Within r²SCAN+SOC, Tl2HfBr2Cl4 (space group C2/m) is found to have a r2SCAN+SOC band gap of 3.70 eV.